[HSEsol] In31FeO32 (I4mm, tetragonal) (remark: the magnetic order is undecided): largest atomic moment = 3.80 μB, magnetisation = 0.05 T
[r2SCAN+U] CrScTeO6 (P-31c, trigonal): formation energy = -2.33 eV per atom
[r2SCAN+rVV10] CoTaB (Pmmn, orthorhombic): shear modulus = 185 GPa, Young's modulus = 457 GPa
[r2SCAN] CrSi35C36 (P3m1): formation energy = -0.26 eV per atom
[HSE06] orthorhombic VCaO3 (Pnma, orthorhombic): calculated least direct gap = 1.76 eV, density = 4.31 g/cm³, energy above competing phases = 24 meV/atom; vs observed: density 4.291 g/cm³ (perovskite type, X-ray cell volume)
[PBEsol] ThFe2SiC (Cmcm), (112) surface, no spin: surface energy = 1.94 J/m²
[HSE06] BaMg2As2O8 (R-3, rhombohedral): calculated band gap = 5.76 eV
[r2SCAN+rVV10] Nb2GaC MAX phase (P63/mmc): density = 7.74 g/cm³, energy above competing phases = -12 meV/atom, cohesive energy = 6.69 eV/atom, states at Fermi level = 0.43 per eV per atom; vs observed: density 7.73 g/cm³ (theoretical density from lattice parameters)
[r2SCAN+rVV10] stannite copper magnesium tin selenide: density = 5.14 g/cm³, energy above competing phases = 28 meV/atom, cohesive energy = 3.63 eV/atom; vs observed: density 5.188 g/cm³ (tetragonal, polycrystal, directly measured)
[r2SCAN] InSc4N3 (P63/mmc, hexagonal), neutral missing N atom, N-rich: formation energy = 4.75 eV
[RPBE] AuBa (001) (Pnma, orthorhombic) (remark: relaxed again to a volume 8% larger than its try's): adsorption energy of H by RPBE = -0.093 eV, adsorption energy of CO by RPBE = -0.37 eV, adsorption energy of H less that of CO by RPBE = 0.27 eV
[r2SCAN] Bi7O5F11 (110) (C2, monoclinic): surface energy = 0.36 J/m²
[G₀W₀@HSE06] WMnMg2O6 (R3, rhombohedral), start: HSE06: band gap by G0W0 from HSE06 = 3.90 eV, least direct gap within one spin by G0W0 from HSE06 = 3.95 eV, splitting of the conduction edge between the spins by G0W0 from HSE06 = 0.00 eV, splitting of the valence edge between the spins by G0W0 from HSE06 = 0.00 eV
[r2SCAN] Th5C4F (C2/m), (001) surface: work function = 2.43 eV
[r2SCAN] CrB-type AlZr (021) (Cmcm, orthorhombic): surface energy = 1.94 J/m²
[r2SCAN+rVV10] L21 FeCo2Ge: bulk modulus = 218 GPa
[r2SCAN] La6As5Se (C2/m, monoclinic): formation energy = -1.95 eV per atom
[r2SCAN] YW15Ru48 (Fmm2): formation energy = -0.03 eV per atom
[HSE06] Ag4O3 (I41/amd, tetragonal): calculated band gap = 1.21 eV
[r2SCAN+rVV10] In3Ba2Li (Cm, monoclinic): density = 5.39 g/cm³, energy above competing phases = 23 meV/atom, cohesive energy = 2.86 eV/atom, states at Fermi level = 0.50 per eV per atom
[the study of a defect (r2SCAN, along one configuration coordinate)] Li8TaNb7O24 (R3), Rh on Ta's site: width of the defect's emission band at half its height, at 300 K = 0.59 eV, defect's Huang-Rhys factor = 8.1
[HSE06] Cu2Sr4O7 (C2/m, monoclinic): calculated band gap = 2.08 eV
[r2SCAN] Mo2MnB2 (P4/mbm), (210) surface: work function = 4.56 eV
[r2SCAN] Li2PrGe2 (I4/mmm), (001) surface: surface energy = 0.96 J/m²